DFT results

[r2SCAN+rVV10] AuTeBr8 [P-1]: mean atoms-in-molecules (AIM) basin volume for Au = 22.1 Å^3, mean atoms-in-molecules (AIM) basin volume for Te = 21.0 Å^3, mean atoms-in-molecules (AIM) basin volume for Br = 35.1 Å^3
[DFT (r2SCAN)] PuU3Rb2O12 [R-3m]: mean atomic volume = 19.7 Å^3/atom
[DFT (r2SCAN)] AgIrY4 [F-43m]: dip position in the reflection spectrum = 650 nm, reflectivity at the bottom of the spectral dip = 51 %
[DFT (r2SCAN)] SrIrSn5 [P4/mmm]: electric field gradient V_zz at Sr = 2.95 ×10²¹ V/m², EFG asymmetry (Sr) = 0.00, magnitude of C_Q(Sr) = 21.8 MHz, highest nuclear quadrupole resonance frequency of strontium = 3.63 MHz
[hybrid DFT (HSE06)] C30H28N2O14Zn3 [P-1]: calculated band gap = 3.52 eV
[r2SCAN+U] Ba2LaCu2CoO7 [Pmmm]: n(Ba 5p) per atom summed over filled states = 5.9, occupied Ba 5p band centre relative to the VBM = -10.89 eV, n(La 5d) per atom summed over filled states = 1.2, occupied La 5d band centre relative to the VBM = -2.90 eV, n(La 4f) per atom summed over filled states = 0.3, occupied La 4f band centre relative to the VBM = -1.66 eV
[hybrid DFT (HSE06)] Ac2O2(CN2) [P-3m1]: calculated E_g (direct) = 4.69 eV, calculated E_g (with SOC) = 4.50 eV, calculated direct band gap with SOC = 4.58 eV
[r2SCAN+rVV10] Ba2YGaS5 [P-1]: elastic constant C45 = -1.4 GPa, elastic constant C46 = -2.4 GPa, elastic constant C56 = 0.9 GPa
[r2SCAN+U] Fe6O7F5 [C2]: modulus of rigidity = 63.5 GPa, E-modulus = 164 GPa, Poisson's coefficient ν = 0.29, density = 4.58 g/cm^3, B = 116 GPa, universal anisotropy factor A_U = 1.9
[DFT (r2SCAN)] Ir3Nb2Ti [Cmmm]: R at λ = 450 nm = 60 %, R at λ = 550 nm = 56 %, R at λ = 633 nm = 53 %, R at λ = 650 nm = 52 %
[DFT (r2SCAN)] TiO2 [I4/mmm]: m_e* = 0.70 mₑ [measured: TiO2 (anatase, I41/amd): electron mass = 1 m_e (smallest effective mass, slightly oxygen-deficient)]
[DFT (r2SCAN)] WMoRhPt [Pmmm]: ρλ product along the least favorable axis = 12.5 ×10⁻¹⁶ Ω m²
[DFT (r2SCAN)] Sc5Si4 [Pnma]: modulus of rigidity = 57.5 GPa, E-modulus = 143 GPa, Poisson's coefficient ν = 0.25, density = 3.28 g/cm^3, B = 93.8 GPa, universal anisotropy factor A_U = 0.16
[r2SCAN+U] CrRbF5 [Pmc21]: total magnetic moment per atom = 0.00 Bohr magnetons per atom
[DFT (r2SCAN)] Ce2NbWN6 [P21/c]: Fermi-level density of states = 0.43 per eV per atom
[r2SCAN+rVV10] Cu2Rb3Br2Cl5 [I4/mmm]: total magnetic moment per atom = 0.00 Bohr magnetons per atom
[DFT (r2SCAN)] ScZrPd [Cmcm]: interband part of Im ε(ω) at a photon energy of 3 eV = 10, interband part of Im ε(ω) at a photon energy of 5 eV = 8.9
[DFT (r2SCAN)] CsBiSe2O8 [R-3]: energy above the convex hull = 0.0 meV per atom, E_coh per atom = 3.68 eV/atom, density = 4.70 g/cm^3, ΔE_f with SOC = -1.066 eV/atom
[DFT (r2SCAN)] InZnSc [P63mc]: unscreened Drude ħω_p = 2.40 eV, smallest principal value of unscreened ħω_p = 1.65 eV, lowest plasmon excitation energy = 12.87 eV, localised surface plasmon Q factor (−ε_1/ε_2) for 633 nm light = 0.06, solar absorptivity of the opaque material = 46 %, luminous transmittance of a 10 nm thick film = 28 %
[r2SCAN+rVV10] EuAuSb [P63/mmc] (remark: metallic, and in good metals electrons carry most of the heat): K/μ = 1.92, longitudinal wave speed c_L = 3.21 km s⁻¹, transverse wave speed c_T = 1.78 km s⁻¹, average speed of sound = 1.98 km s⁻¹, Debye temperature (Θ_D) = 199 K, lower limit of lattice thermal conductivity = 0.43 W m⁻¹ K⁻¹
[DFT (r2SCAN)] Y3TaB7 [Cmcm]: mean atoms-in-molecules (AIM) basin volume for Y = 14.0 Å^3, mean atoms-in-molecules (AIM) basin volume for Ta = 12.8 Å^3, mean atoms-in-molecules (AIM) basin volume for B = 11.5 Å^3
[DFT (r2SCAN)] Np2PtRbS4 [Cmcm]: formation enthalpy = -1.67 eV/atom
[DFT (r2SCAN)] UVN2 [Pnma]: formation enthalpy = -1.48 eV/atom
[DFT (r2SCAN)] benitoite-type TiBaGe3O9: formation enthalpy = -2.40 eV/atom